First-principles data

Compound, Symmetry, System, Theory, Remark, Binding energy (positive for attraction) [eV]
Mo (molybdenum), "Im-3m, #229", "defect pair of ruthenium and off-center fluorine, each replacing one molybdenum atom,, supercell of 108 sites, pair distance 3.45 Å, ideal sites 2.73 Å apart, no shared host neighbours, F with 5 neighbouring Mo", RPBE on rescaled r2SCAN geometries, the same calculation in r2SCAN missed its lab check on indium's pairs in Cu and Ag; may include binding to the vacancy beside F, 0.372
RuAl (ruthenium aluminide), "Pm-3m, #221", "pair of substitutional copper (replacing ruthenium) and interstitial carbon atoms, CsCl-type structure, 108-site supercell, separation 3.73 Å, 1 shared host neighbour, C with 2 Al and 4 Ru neighbours", r2SCAN, not checked against measurements, -0.154
Ru (ruthenium metal), "P6_3/mmc, #194", "pair of substitutional Ti and P atoms on the Ru sublattice, 96-site supercell, pair separation 3.75 Å, lattice-site separation 3.79 Å, 4 common host neighbors", r2SCAN, "this method missed its lab check on indium's pairs in Cu and Ag; the interaction reaches far, so further shells and periodic images may matter", -0.030
Co, Fm-3m, "Ti-Ti pair (Ti on Co's site), 108-site supercell, 2.70 Å apart, on lattice sites 2.48 Å apart, sharing 4 host neighbours, parallel moments", PBEsol on rescaled r2SCAN geometries, the same calculation in r2SCAN missed its lab check on indium's pairs in Cu and Ag, -0.304